Calculated properties

titanium oxide (TiO₂), Liᵢ diffusion, anatase, q = +1 | r2SCAN (remark: this method missed its lab check) | three-dimensional diffusion barrier 0.56 eV
Si₃N₄, Naᵢ diffusion, β-phase, q = +1 | RPA+ on r2SCAN's orbitals (remark: In this method r2SCAN's two structures are level within 0.03 eV, so they probably aren't its own minimum and saddle, and its own barrier may be higher; this method missed its lab check) | barrier height for migration in the [0 0 1] direction 0.01 eV
CdTe, S migration by the interstitial mechanism, zinc-blende, charge 0 | RPA+ on HSE06's orbitals (remark: The final single points moved r2SCAN's barrier by +0.14 eV, so it depends on the k-points, or on which electronic state a run finds; this method missed its lab check) | three-dimensional diffusion barrier 0.42 eV
strontium arsenide (Sr₃As₄) [Fdd2], strontium diffusion via vacancies, path: the easiest | r2SCAN+rVV10 on a learned potential's paths | migration barrier 1.06 eV
MoS2, O migration by the vacancy mechanism, bulk 2H, on S's site, paired with a vacancy of S, charge 0 | RPA+ on r2SCAN's orbitals (remark: At the highest saddle the closed shell isn't the lowest electronic state; If the spin changes on the way, to 2 unpaired electrons, the barrier in r2SCAN could be as low as 2.74 eV; If the spin changes on the way, to 2 unpaired electrons, the barrier in HSE06 could be as low as 2.54 eV; r2SCAN's gap at that k-point is only 0.29 eV in one structure, and the RPA is unsure at small gaps; this method missed its lab check) | ΔEm for migration in the (0 0 1) plane 2.88 eV
InGaAs2 [P-4m2], Br migration by the interstitial mechanism, ordered zinc-blende, charge +1 | HSE06 | ΔEm for migration in the (0 0 1) plane 1.24 eV
Si, Agᵢ diffusion, q = +1 | RPA+ on r2SCAN's orbitals | three-dimensional diffusion barrier 0.38 eV
beryllium oxide (BeO), Fᵢ diffusion, wurtzite, q = -1 | r2SCAN (remark: this method missed its lab check) | ΔEm for migration in the (0 0 1) plane 0.53 eV
tungsten sulfide (WS₂), Auᵢ diffusion, bulk 2H, q = +1 | CCSD(T) embedded in RPA+ (remark: r2SCAN's barrier changed by -0.10 eV from the smaller supercell to the larger, so it may not be converged in the cell's size; The program warned of gap_may_close; The program warned of embedding_orbital_count_uncertain and gap_may_close; this method missed its lab check) | ΔEm for migration in the (0 0 1) plane 0.35 eV
GeO₂ [P3₁21], Feᵢ diffusion, α-quartz, q = +2, unpaired electrons: 4 | r2SCAN | ΔEm ([0 0 1] direction) 0.11 eV | upper bound on the 3D migration barrier 1.37 eV
zinc telluride (ZnTe), Coᵢ diffusion, q = +1, unpaired electrons: 2 | HSE06 (remark: The search reached its limit of time before it had tried every likely hop, so a lower path is likelier than usual) | three-dimensional migration energy 0.40 eV
SiC, vacancy-assisted diffusion of substitutional antimony on silicon sites, 4H, q = -2, unpaired electrons: 1 | RPA+ on HSE06's orbitals (remark: The program warned of gap_may_close and lost_moment; this method missed its lab check) | diffusion barrier (at least along [1 2 0]) 2.75 eV
titanium silicide (TiSi₂) [Fddd], vacancy-assisted diffusion of substitutional molybdenum on titanium sites, C54 | r2SCAN (remark: In r2SCAN the search met a form with two or more host atoms on other elements' sites, 1.2 eV under the path's top) | three-dimensional migration energy 5.07 eV
C54 RuAl₂, aluminum diffusion via vacancies, path: the easiest | HSE06 on a learned potential's paths | migration barrier 0.41 eV
aluminum oxide (Al₂O₃), Hᵢ diffusion, θ-phase, q = -1 | RPA+ on HSE06's orbitals (remark: this method missed its lab check) | barrier height for migration in the [0 1 0] direction 1.36 eV
AlN [P63mc], Zr migration by the interstitial mechanism, wurtzite, charge +2 | r2SCAN | ΔEm for migration in the (0 0 1) plane 2.11 eV | upper bound on the 3D migration barrier 2.55 eV
BAs [F-43m], vacancy-assisted diffusion of substitutional scandium on boron sites, zinc-blende, q = -3 | HSE06 | three-dimensional migration energy 3.63 eV
lithium tantalum oxide (LiTaO₃), Cuᵢ diffusion, rhombohedral, q = +2, unpaired electrons: 1 | r2SCAN (remark: this method missed its lab check) | ΔEm for migration in the (0 0 1) plane 1.03 eV
ZnS [F-43m], Ru migration by the interstitial mechanism, zinc-blende, charge +2 | HSE06 (remark: If the spin changes on the way, to 2 unpaired electrons, the barrier in r2SCAN in the smaller cell could be as low as 1.80 eV; If the spin changes on the way, to 4 unpaired electrons, the barrier in r2SCAN could be as low as 1.71 eV; If the spin changes on the way, to 4 unpaired electrons, the barrier in HSE06 could be as low as 1.87 eV) | three-dimensional migration energy 2.46 eV
scandium gallium nitride (ScGa₃N₄) [Cm], scandium diffusion via vacancies, ion charge: 3, path: the easiest | r2SCAN on a learned potential's paths | migration barrier 0.96 eV
MgPd5P [P4/mmm], Mg migration by the interstitial mechanism, path: the easiest | r2SCAN on a learned potential's paths | migration barrier 2.07 eV
GaN [P63mc], Ag migration by the interstitial mechanism, wurtzite, charge +1 | HSE06 | ΔEm for migration in the (0 0 1) plane 0.34 eV
tin oxide (SnO₂), Naᵢ diffusion, rutile, q = +1 | HSE06 (remark: this method missed its lab check) | barrier height for migration in the [0 0 1] direction 0.24 eV
strontium titanium oxide (SrTiO₃), Cuᵢ diffusion, tetragonal, q = +1 | CCSD(T) embedded in RPA+ (remark: this method missed its lab check) | three-dimensional diffusion barrier 1.19 eV